Computed values

| Compound | Symmetry | System | Theory | Remark | Result | lab value |
|---|---|---|---|---|---|---|
| L12 Al3Zr | - | - | DFT (PBEsol) | - | lattice parameter along the a axis 4.0716 angstrom | a = 4.073 Å (L1_2) |
| TaN | Fm-3m | - | RPBE | in r2SCAN the structure is unstable, or nearly so, even before it's strained | lattice parameter along the a axis 4.439 angstrom | a = 4.33 Å (cubic) |
| layered hexagonal (held flat) AlN with Sc on 50% of the cation sites | - | clamped to the wurtzite phase's (0001) plane at 0% biaxial strain, one quasi-random Al24Sc24N48 cell | r2SCAN+rVV10 | not checked against measurements | unit-cell edge length a 3.385 angstrom; lattice constant c 4.458 angstrom | - |
| breithauptite (NiSb) | P63/mmc | - | RPBE | - | lattice parameter along the a axis 4.009 angstrom; lattice parameter c 5.205 angstrom | a = 3.92 Å (NiAs type) |